Simulation summary

Ga4Al3P2As5 (Imm2) by DFT-PBEsol -> hole effective mass (harmonic mean over directions) 0.182 m0
CaPbCl4 (C2/m, monoclinic) by DFT (LDA) (remark: doubtful) -> hole effective mass (harmonic mean over directions) 0.901 m0
C4H8N3O4As (P1) by TASK (remark: doubtful) -> hole effective mass (harmonic mean over directions) 6.810 m0
NaCu2VTe4 (P-42m, tetragonal) by DFT-PBEsol (remark: doubtful) -> hole effective mass (harmonic mean over directions) 0.469 m0